First-principles data

Q: What does rev-vdW-DF2 with HSE06 band edges give for Y on Al's site in MgAl2O4 spinel (Fd-3m) (with the pure elements as reservoirs) (remark: not converged with the cell's size; not checked against measurements)?
A: The formation energy for E_F in the middle of the band gap is 0.94 eV and the most stable charge state with the Fermi level at midgap is 0.00 e.